With vdW-DF-cx, we obtain for tetragonal Sc2TiZn3 (P4/mmm, tetragonal) a density of states within about 0.2 eV of the Fermi level of 0.982 states/eV per atom.

With HSE06 hybrid DFT, we obtain for a (110)-oriented film of Fe3PtNi2 (thickness ≈ 7 Å, indices referred to the ordered cell) a density of states within about 0.2 eV of the Fermi level of 0.309 states/eV per atom, a spin polarisation near the Fermi level of -16.96 % and a largest spin moment on one atom of 3.418 μB.

Calculations on an O_{S} center (site 2 of 4) in trigonal Hf4S4SeTe3 (P3m1, trigonal) (1 in every 12 substituted) with r2SCAN+D3(BJ) yield a lattice constant a of 3.727 Å, a lattice constant c of 25.24 Å, a mean distance from the doped site to its 3 nearest neighbours of 2.125 Å and a change in volume per atom of -1.241 %.

With HSE06 hybrid DFT, we obtain for a neutral S_{i} center in rhombohedral PbSnSSe (R3m, rhombohedral) (32 atoms per supercell, pure elements as reference) (remark: doubtful: it includes the strain energy of another functional's geometry) a formation energy of 1.87 eV.